Formula  Case  Theory  Remark  Reaction energy per molecule relative to the uncoated surface and gas-phase molecules (negative = favorable) [eV]  Substrate work function before coating [eV]
unfunctionalized TiN(100)  ordered monolayer of the carboxylic acid C11H5F17O2 (R-COOH → RCOO* + ½ H2, R = 1H,1H,2H,2H-perfluorodecyl), grafting density 2.8 molecules/nm², 1 per simulation cell  r2SCAN+rVV10 on rev-vdW-DF2 geometries  not checked against measurements  -3.21  2.80